Simulation summary

We ran PBEsol on orthorhombic ordered Ga0.4Al0.6P0.6As0.4 (space group #44) and found that its average volume per atom is 21 Å3/atom.

We ran HSE06 on triclinic Zr3WO8 (space group #1) (remark: doubtful) and found that its calculated bandgap is 0.7 eV.

We ran SOGGA on tetragonal Zr3Ti2Cu (space group #123) and found that its calculated bandgap is 0.0 eV.

When orthorhombic Y3Au3Ag3Al2Ga (space group #44) (+3.6% axial strain in the [001] direction) is calculated with PBEsol, the first-shell Ag bond distance (max.) is 3.754 Å and the average transverse strain is -1.529 %.

When monoclinic LiScI4 (space group #10) is calculated with r2SCAN+D3(BJ), the maximum phonon frequency at Γ (simulation cell) is 282.3 1/cm.

When orthorhombic ZnIn2SnN4 (space group #25) is calculated with PBEsol, the bulk modulus is 137 GPa.

When rock-salt LaO (space group Fm-3m) (-1.5% biaxial strain in the (001) plane) is calculated with HSE06, the average DOS within approximately ±0.2 eV of the Fermi level is 0.396 states/eV per atom and the Fermi velocity averaged over the Fermi surface is 9.039 10⁵ m/s.

We ran SG4 on tetragonal LaRhAl4Si2 (space group #123) and found that its E_form is -0.7 eV/atom.